Calculated properties

crystal; system; theory; remark; result
a-Co0.75Hf0.19Ga0.06; -; DFT (r2SCAN); a learned potential made the glass; "mass density (ρ) 10.562 g/cc; average coordination number 12.445; average distance between bonded atoms 2.637 Å; formation energy -0.082 eV atom⁻¹"
melt-quenched amorphous Na–Si–O (22.2 at.% Na, 22.2 at.% Si and 55.6 at.% O); antimony dopant on a silicon site, mean value for the sites sampled; hybrid DFT (HSE06); "this method missed its lab check; a learned potential made the glass; HSE06 spreads holes too much in silica; often inside a band"; "unrelaxed charge transition level from E_VBM, 0 → +1 in the 0 geometry 0.13 eV; Ec − E_vert(0→+1) 5.08 eV"